{"compound": "NiInCr4S8", "space_group": "F-43m, No. 216", "method": "r2SCAN meta-GGA", "formation energy from the elements [eV atom⁻¹]": -0.95}
{"compound": "Sc2VTe4", "space_group": "Cm, No. 8", "method": "r2SCAN+rVV10", "Sc rms displacement from equilibrium along a, ⟨u_a²⟩^(1/2), at 298 K [Å]": 0.094, "r.m.s. amplitude of vibration of scandium parallel to the b axis at 298 K [Å]": 0.097, "rms thermal displacement of Sc atoms parallel to c at 298 K [Å]": 0.100, "V rms displacement from equilibrium along a, ⟨u_a²⟩^(1/2), at 298 K [Å]": 0.097, "r.m.s. amplitude of vibration of vanadium parallel to the b axis at 298 K [Å]": 0.101, "rms thermal displacement of V atoms parallel to c at 298 K [Å]": 0.097}
{"compound": "ordered W0.875Mo0.125", "space_group": "Im-3m, No. 229", "method": "r2SCAN meta-GGA", "plasma frequency ω_p [eV]": 7.4, "⟨v_F²⟩^(1/2) [×10⁶ m/s]": 0.93, "logarithmic average phonon frequency ω_log [meV]": 20, "ħω̄_2 [meV]": 21, "λ⟨ω²⟩ [meV²]": 120, "phonon energy ħω where cumulative λ(ω) reaches λ/2 [meV]": 20}
{"compound": "AgTi2(PO4)3 (silver titanium phosphate)", "space_group": "R-3c, No. 167", "method": "r2SCAN meta-GGA", "E_above_hull [meV per atom]": 0.0, "E_coh [eV atom⁻¹]": 5.72, "D_calc [g/cm^3]": 3.49}
{"compound": "NaAlI4", "space_group": "Pnma", "method": "r2SCAN+rVV10", "Na rms displacement from equilibrium along a, ⟨u_a²⟩^(1/2), at 298 K [Å]": 0.199, "r.m.s. amplitude of vibration of sodium parallel to the b axis at 298 K [Å]": 0.297, "rms thermal displacement of Na atoms parallel to c at 298 K [Å]": 0.215, "Al rms displacement from equilibrium along a, ⟨u_a²⟩^(1/2), at 298 K [Å]": 0.162, "r.m.s. amplitude of vibration of aluminum parallel to the b axis at 298 K [Å]": 0.172, "rms thermal displacement of Al atoms parallel to c at 298 K [Å]": 0.169}
{"compound": "ordered SrSe0.2S0.8", "space_group": "C2/m, No. 12", "system": "p-type conduction", "method": "HSE06 with spin–orbit coupling", "thermoelectric power (TEP) at 600 K with doping of 1e+18 per cubic centimetre [uV/K]": 619, "thermoelectric power (TEP) at 600 K with doping of 1e+19 per cubic centimetre [uV/K]": 422, "thermoelectric power (TEP) at 600 K with doping of 1e+20 per cubic centimetre [uV/K]": 236, "thermoelectric power (TEP) at 600 K with doping of 1e+21 per cubic centimetre [uV/K]": 94}
{"compound": "GaAl2N3", "space_group": "Cc, No. 9", "system": "300 K", "method": "r2SCAN meta-GGA", "lattice thermal conductivity [W/(m K)]": 97, "isotopically pure lattice thermal conductivity [W/(m K)]": 100, "lattice contribution to the thermal conductivity with 100 nm grains [W/(m K)]": 27, "lattice thermal diffusivity [mm²/s]": 40, "isochoric heat capacity Cv [MJ/(m³ K)]": 2.44, "heat-capacity-weighted relative anharmonic linewidth (% of phonon frequency)": 0.27}
{"compound": "K3Ca2UO6", "space_group": "C2/m, No. 12", "method": "r2SCAN+U", "single-axis rms displacement u_rms (K, 0 K) [Å]": 0.057, "single-axis rms displacement u_rms (Ca, 0 K) [Å]": 0.046, "single-axis rms displacement u_rms (U, 0 K) [Å]": 0.026, "single-axis rms displacement u_rms (O, 0 K) [Å]": 0.059}
{"compound": "In2Se2S", "space_group": "I4_1md, No. 109", "system": "conduction electrons", "method": "r2SCAN with spin–orbit coupling", "maximum S²σ/τ at 300 K [×10¹⁰ W/(m K² s)]": 2.0, "maximum S²σ/τ at 600 K [×10¹⁰ W/(m K² s)]": 5.3, "maximum S²σ/τ at 900 K [×10¹⁰ W/(m K² s)]": 9.3}
{"compound": "CuGeAsTe", "space_group": "R3m", "method": "PBEsol with spin–orbit coupling", "temperature coefficient of resistivity at 300 K [% per K]": 0.35, "77 K resistivity [micro-ohm cm]": 9.7, "8 nm wire resistivity at 300 K along the best of three axes [micro-ohm cm]": 85, "current-weighted average electron MFP ⟨ℓ⟩ at 300 K [nm]": 7.1, "transport relaxation time τ_tr (Drude model, 300 K) [fs]": 13, "electronic thermal conductivity from the Wiedemann–Franz law at 300 K [W/(m K)]": 14}
{"compound": "CuBe2GaS4", "space_group": "I-42m", "method": "r2SCAN meta-GGA", "averaged Cu self-IFC [N/m]": 84, "averaged Be self-IFC [N/m]": 122, "averaged Ga self-IFC [N/m]": 200, "averaged S self-IFC [N/m]": 183}
{"compound": "Hf2ZrNi4Sb4", "space_group": "I-42m, No. 121", "method": "r2SCAN with spin–orbit coupling", "remark": "The undoped crystal's own electrons and holes change the coefficient by 10 μV/K or more up to 10¹⁸ per cm³ at 600 K and up to 10¹⁹ at 900 K, and the second set's often at heavier doping and lower temperature too. Those values, of which some even have their sign reversed, hang on the gap, and on giving electrons and holes the same relaxation time. HSE06 gives these bands a gap of 0.87 eV", "undoped electrical conductivity over relaxation time at 600 K [×10¹⁸ per Ω m s]": 0.0076, "undoped electrical conductivity over relaxation time at 900 K [×10¹⁸ per Ω m s]": 0.18}